* boundary diffusion of interstitial F along the [1$\bar{1}$0]-axis Σ3 (112) symmetric tilt grain boundary in CsCl-type NiAl: r2SCAN (remark: not checked against measurements) segregation energy from the same defect in bulk NiAl (negative if bound) -0.85 eV